Calculated properties

Mo₂CSi (112̄0) in P6̄m2, #187, 8.9 Å thick by HISS → work function 4.32 eV